Relaxed structures from a DFT study of Li on Mg's site next to Li on Mg's site in MgO (Fm-3m)

They can include metastable forms, forms that only their symmetry keeps from distorting, and reference structures, such as a clean host or a free molecule. Many lattices were held, and may come from another functional. Learned potentials proposed many of the starting structures, and made any amorphous part.

A supercell with the defect (2 Li, 78 Mg and 80 O atoms, net moment 2 μB), relaxed in HSE06:
160
Lattice="4.2038 8.4076 -8.4076 8.4076 8.4076 4.2038 8.4076 -8.4076 4.2038" pbc="T T T"
Mg 4.185 6.321 -6.294
O 6.306 6.31 -6.312
Mg 6.289 8.413 -6.33
O 8.459 2.053 -4.208
Mg 10.578 2.187 -4.207
Mg 4.197 4.202 -4.205
O 6.319 4.192 -4.21
Mg 8.413 4.219 -4.207
O 10.507 4.226 -4.208
O 4.209 6.301 -4.2
Mg 6.305 6.311 -4.207
O 8.406 6.307 -4.206
Mg 10.512 6.313 -4.205
O 6.299 8.406 -4.207
Mg 8.399 8.409 -4.209
O 10.507 8.403 -4.204
O 8.395 10.499 -4.204
Mg 10.489 10.491 -4.204
O 10.496 12.548 -4.202
Mg 12.544 12.528 -4.202
Mg 6.301 -0.004 -2.098
O 8.41 -0.007 -2.112
Mg 10.53 -0.021 -2.094
O 12.6 -0.012 -2.103
O 2.104 2.105 -2.104
Mg 4.203 2.102 -2.101
O 6.317 2.1 -2.113
Mg 8.423 2.089 -2.105
O 10.516 2.101 -2.112
Mg 12.615 2.087 -2.127
O 14.713 2.103 -2.104
O 4.21 4.203 -2.107
Mg 6.309 4.201 -2.104
O 8.412 4.197 -2.113
Mg 10.514 4.213 -2.095
O 12.608 4.211 -2.098
Mg 14.713 4.203 -2.102
O 6.308 6.304 -2.106
Mg 8.407 6.308 -2.103
O 10.507 6.308 -2.101
Mg 12.61 6.305 -2.101
O 14.706 6.306 -2.105
Mg 16.832 6.299 -2.079
O 8.403 8.406 -2.103
Mg 10.505 8.407 -2.099
O 12.608 8.405 -2.1
Mg 14.704 8.399 -2.107
O 16.816 8.403 -2.097
Mg 8.406 10.51 -2.103
O 10.507 10.501 -2.097
Mg 12.602 10.5 -2.094
O 14.716 10.512 -2.102
Mg 10.504 12.626 -2.123
O 12.607 12.608 -2.106
Mg 14.702 12.621 -2.103
Mg 6.317 -2.099 -0.007
O 8.411 -2.101 -0.005
Mg 10.509 -2.105 0.001
O 2.164 0.015 -0.001
Mg 4.221 0.021 0
O 6.314 0.003 -0.004
Mg 8.411 -0.005 -0.005
O 10.509 0.002 0.004
Mg 12.612 0.001 0.001
Li 0.18 0.184 -0.001
Mg 2.102 2.102 -0.001
O 4.218 2.113 -0.003
Mg 6.311 2.109 0.001
O 8.414 2.101 -0.004
Mg 10.513 2.102 -0.001
O 12.605 2.099 -0.001
Mg 14.709 2.1 -0.004
Mg 4.209 4.206 0.003
O 6.312 4.206 -0.001
Mg 8.404 4.203 0
O 10.504 4.205 0.003
Mg 12.606 4.197 -0.002
O 14.7 4.192 0.002
Mg 16.816 4.204 0
Li 18.733 6.124 0.002
Mg 6.305 6.304 -0.003
O 8.408 6.303 -0.006
Mg 10.507 6.311 0.004
O 12.604 6.303 0.003
Mg 14.697 6.285 -0.001
O 16.753 6.291 0
Mg 16.733 8.339 -0.002
Mg 8.408 8.41 -0.001
O 10.506 8.407 0.004
Mg 12.6 8.405 0.006
O 14.694 8.41 -0.004
O 18.821 8.505 -0.001
Mg 10.504 10.51 0.001
O 12.61 10.511 -0.001
Mg 14.699 10.504 -0.002
O 10.511 12.612 -0.003
Mg 6.316 -4.194 2.092
O 8.41 -4.194 2.096
Mg 10.511 -4.204 2.102
Mg 4.212 -2.093 2.106
O 6.309 -2.099 2.099
Mg 8.412 -2.101 2.099
O 10.514 -2.1 2.102
Mg 12.614 -2.104 2.103
O 4.211 0 2.104
Mg 6.307 0.001 2.099
O 8.411 -0.002 2.1
Mg 10.511 -0.002 2.102
O 12.609 0.002 2.105
Mg 14.711 0.002 2.1
Mg 4.205 2.102 2.101
O 6.309 2.095 2.097
Mg 8.403 2.094 2.094
O 10.506 2.109 2.112
Mg 12.608 2.105 2.103
O 14.708 2.102 2.105
O 4.205 4.203 2.103
Mg 6.302 4.219 2.125
O 8.401 4.204 2.109
Mg 10.495 4.217 2.103
O 12.6 4.206 2.111
Mg 14.715 4.203 2.1
O 16.813 4.201 2.103
O 6.317 6.317 2.1
Mg 8.388 6.326 2.09
O 10.507 6.312 2.11
Mg 12.616 6.31 2.097
O 14.708 6.304 2.104
Mg 16.833 6.3 2.077
O 18.929 6.314 2.104
O 8.395 8.398 2.1
Mg 10.491 8.414 2.125
O 12.617 8.409 2.099
O 8.422 -6.241 4.201
Mg 8.429 -4.186 4.203
O 10.523 -4.193 4.202
O 8.41 -2.097 4.202
Mg 10.519 -2.103 4.208
O 12.618 -2.101 4.206
Mg 8.405 -0.007 4.203
O 10.512 -0.001 4.205
Mg 12.613 -0.006 4.206
O 14.709 0.005 4.199
O 8.411 2.081 4.206
Mg 10.504 2.087 4.206
O 12.599 2.114 4.208
Mg 14.72 2.103 4.204
O 16.814 2.1 4.206
Mg 12.627 4.21 4.205
O 14.715 4.203 4.204
Mg 16.821 4.203 4.202
O 10.46 4.253 4.207
O 8.503 6.208 4.205
O 12.631 6.303 4.206
Mg 10.592 6.374 4.204
Mg 14.733 -0.018 6.294
Mg 12.622 2.092 6.305
O 14.718 2.104 6.309
Mg 16.82 2.088 6.327
O 12.609 4.202 6.304
